DFT results

Q: What does DD-PBE0 give for amorphous indium tin zinc oxide (In:Sn:Zn = 4:1:1 in atomic ratio) with interstitial hydrogen (Fermi level at the conduction band minimum, against ½H2) (remark: a learned potential made the glass; not checked against measurements)?
A: The standard deviation among samples of the formation energy at the energetically most favorable site, charge +1 is 0.13 eV and the s.d. across samples of the lowest-energy-site defect formation energy (charge state -1, hydride-only data for charge state -1) is 0.19 eV.